Calculated properties

r2SCAN+rVV10 predicts that the (0001) surface of WS2 in P-6m2 (ending in S over W) has a cleavage energy of 15.5 meV/Å² and a tensile surface stress averaged over directions of 0.0 N/m. r2SCAN+rVV10 gives a (0001) slab of hexagonal zinc indium sulfide in P-3m1, trigonal (terminated by S over In) a cleavage energy of 16.6 meV/Å² and a tensile surface stress averaged over directions of 0.2 N/m. r2SCAN+rVV10 predicts that a (0001) slab of In₂HfF₆ in P-3m1, trigonal (terminated by In over 3 F) has a cleavage energy of 18.6 meV/Å² and a tensile surface stress averaged over directions of -0.1 N/m. r2SCAN+rVV10 gives a (0001) slab of Sb₂Se₂S in R-3m, rhombohedral (terminated by Se over Sb) a cleavage energy of 20.1 meV/Å² and a tensile surface stress averaged over directions of 0.1 N/m. r2SCAN+rVV10 gives a (0001) slab of SnGeO₃ in R-3, rhombohedral (terminated by Sn over 3 O) a cleavage energy of 17.6 meV/Å² and a tensile surface stress averaged over directions of 0.1 N/m. r2SCAN+rVV10 gives a (100) slab of MnNbS₅ in P2₁/m, monoclinic (terminated by S over S, S and Nb) a cleavage energy of 22.2 meV/Å² and a tensile surface stress averaged over directions of 0.0 N/m. r2SCAN+rVV10 predicts that a (001) slab of C₁₀H₈CoN₂S₂ in C2/c, monoclinic (terminated by H (out of CHS) over H, C, CS (out of CHS) and C) has a cleavage energy of 15.7 meV/Å² and a tensile surface stress averaged over directions of -0.1 N/m. r2SCAN+rVV10 gives a (001) slab of vanadium pentoxide (V₂O₅) in Pnma, orthorhombic (terminated by half a layer of O over O, O, V, 2 O, V, V, 2 O, V, O, O, 2 O and O) a cleavage energy of 26.6 meV/Å² and a tensile surface stress averaged over directions of 0.2 N/m. r2SCAN+rVV10 gives the (0001) surface of MoSe2 in P-6m2 (ending in Se over Mo) a cleavage energy of 15.5 meV/Å² and a tensile surface stress averaged over directions of 0.0 N/m. r2SCAN+rVV10 gives a (0001) slab of Ba₂Ni₂Ge in R-3m, rhombohedral (terminated by Ba over Ni) a cleavage energy of 50.6 meV/Å² and a tensile surface stress averaged over directions of -0.3 N/m. r2SCAN+U+rVV10 gives a (100) slab of Mn(H₂PO₄)₂·2H₂O in P2₁/c, monoclinic (terminated by 2 H (out of H₂O) over half a layer of O, H, O (out of H₂O) and HO₂) a cleavage energy of 45.4 meV/Å² and a tensile surface stress averaged over directions of 0.9 N/m. DFT-r2SCAN gives a (20-1) slab of Fe₂VSe₄ in C2/m, monoclinic (terminated by Se over Se and Fe) a cleavage energy of 7.6 meV/Å² and a tensile surface stress averaged over directions of 0.2 N/m.